With r2SCAN, we obtain for scandium-doped ZrO$_{2}$ in the polar Pca2_1 phase, Sc on 6.25% of cation sites with compensating V_O on 1.56% of O sites ((001) film at -3% biaxial strain, one quasi-random Zr30Sc2O63 cell, uniform polarization reversal through the tetragonal structure) (remark: not checked against measurements) a ferroelectric switching energy barrier of 32.7 meV per formula unit, an energy difference between the reversed and initial states at fixed dopant positions of 5.4 meV per formula unit and a half of the polarisation reversal 2P_s along the c-axis of 57.8 μC cm⁻². With LDA, we obtain for Sc- and Nb-codoped o-ZrO$_{2}$ (Pca2₁), Sc at 6.25% and Nb at 6.25% of the cation sublattice (stress-free, one quasi-random Zr28Sc2Nb2O64 cell, uniform polarization reversal through the tetragonal structure) (remark: not checked against measurements) a ferroelectric switching energy barrier of 39.1 meV per formula unit, an energy difference between the reversed and initial states at fixed dopant positions of -0.5 meV per formula unit and a half of the polarisation reversal 2P_s along the c-axis of 57.1 μC cm⁻².